Calculated properties

When thermal atomic layer deposition of Ru on Ru(10-11) using CpRu(CO)2Et and H2 (doses: 10 Pa for 2 s then 100 Pa for 10 s, with 5 s purges) is calculated with a mean-field microkinetic model on RPBE//rev-vdW-DF2 (worse than guessing on published processes) (remark: this model missed its lab check; the model has no sink for the precursor's carbon, so any that stays limits growth; no growth of Ru; that may be false, as this functional puts deposition too far uphill), the net Ru atom uptake per ALD cycle at 100 °C is 0.00 atoms/nm².